* ordered AlAs$_{0.5}$P$_{0.5}$ (space group P$\bar{4}$m2): PBE0 (remark: doubtful: it includes the strain energy of another functional's geometry) E$_{mix}$ (ref. AlAs and AlP, both F$\bar{4}$3m) 8.522 meV per atom
* Al4AsP3 (space group P-43m): WC (remark: doubtful: it includes the strain energy of another functional's geometry) E$_{mix}$ (ref. AlAs and AlP, both F$\bar{4}$3m) 6.838 meV per atom